Calculated properties

crystal  space group  case  functional  remark  result
CdPo  F-43m, cubic  -  r2SCAN+rVV10  -  phonon mean free path at 50% cumulative lattice thermal conductivity at 300 K (BTE, r2SCAN) 100.0 nm; four-phonon scattering fraction for heat-carrying modes at 300 K from the Boltzmann transport equation with r2SCAN 66.0 %
β-Li2BeSiO4  -  -  HSE06  -  computed smallest valence-to-conduction band separation at the same k-point 8.32 eV
YCuSi2  C2/m  spin-orbit: if heavy  isotropic Eliashberg theory in r2SCAN  -  Tc from the isotropic Eliashberg equations using r2SCAN with any SOC correction applied 0.0 K
scandium telluride ScTe  P63/mmc, hexagonal  -  the Boltzmann equation for a metal (r2SCAN, scaled by Ziman's formula, with PBEsol's spin-orbit correction)  -  phonon contribution to the resistivity at 77 K from Ziman's formula with the r2SCAN functional and any spin-orbit coupling (SOC) correction 14.51 μΩ cm
copper iron oxide Cu6FeO8  Fm-3m, cubic  -  r2SCAN+U  -  bulk modulus K 152 GPa
scandium silver silicide Sc2AgSi2  P4/mbm, tetragonal  -  PBEsol  -  atomic volume 17.3 Å³/atom
PdGe2  Pnnm  -  PBEsol  -  ωln 13.8 meV; λL (clean limit) 44 nm; ξ_clean 1486 nm; λ × mean-squared phonon energy 127 meV²
ZrNb2C2  Immm  -  G0W0@r2SCAN  -  τe at 2 eV (G₀W₀) 10.3 fs; inelastic mean free path (IMFP) of 2 eV electrons from G₀W₀ 4.3 nm; inelastic mean free path (IMFP) of 5 eV electrons from G₀W₀ 0.6 nm; G0W0 quasiparticle lifetime of holes 2 eV below the Fermi level 6.1 fs; inelastic mean free path (IMFP) of 2 eV holes from G₀W₀ 2.1 nm
Li4Ni3Mn(PO4)4  Pm  -  Boltzmann equation in r2SCAN+U  without scattering by spins  r2SCAN+U Boltzmann-transport phonon thermal conductivity anisotropy factor (highest/lowest direction) at T = 300 K 1.28; r2SCAN+U BTE phonon thermal conductivity κph in the direction of poorest heat conduction at 300 K 3.25 W m⁻¹ K⁻¹; r2SCAN+U direction-averaged lattice thermal conductivity κL at 300 K 3.75 W m⁻¹ K⁻¹
rubidium telluride RbTe  P63/mmc, hexagonal  -  vdW-DF-cx  -  net spin moment 0.00 μB/atom
Tl2SnSb2S6  P-3, trigonal  -  HSE06  -  computed E_gap 1.73 eV
thallium indium telluride TlInTe  P21/c, monoclinic  -  r2SCAN+rVV10  -  atomic volume 31.3 Å³/atom